DFT results

Mg4BiSe2Cl [I4/mmm, tetragonal] by MACE-MPA-0 (machine-learned potential) → bulk modulus 46 GPa
Cd5SeTe4 [I-4m2, tetragonal] by DFT (r2SCAN) → bulk modulus 42 GPa
cadmium telluride (CdTe) [P6_422, hexagonal] by DFT-PBEsol → bulk modulus 47 GPa; vs observed: CdTe (cubic ZnS type, F-43m): bulk modulus = 42 GPa (mean cation polyhedral modulus, equals crystal's by symmetry)
HfPdCdAl [F-43m, cubic] by DFT-PBEsol → bulk modulus 136 GPa
LaAu4Al3 [P4/mmm, tetragonal] by HISS → bulk modulus 102 GPa
MoOs3 [Pmmn, orthorhombic] by DFT-PBEsol → bulk modulus 389 GPa
PtTiGeSi [P4mm, tetragonal] by PET-OMat-S (machine-learned potential) → bulk modulus 136 GPa
MgCuSn2Sb4 [I-4, tetragonal] by PET-OMAD-S (machine-learned potential) → bulk modulus 44 GPa